First-principles data

CaMg8Ir4 (I4/mmm, #139) | DFT (r2SCAN) | absorption of a small sphere in water (400 to 700 nm): 24 μm²/μm³ | absorption of a small sphere in water (700 to 1350 nm): 8.0 μm²/μm³
MgZnIn2F6 (Fm-3m) | DFT (r2SCAN) | mean Bader charge (Mg): 1.80 e | mean Bader charge (Zn): 1.52 e | mean Bader charge (In): 0.95 e | mean Bader charge (F): -0.87 e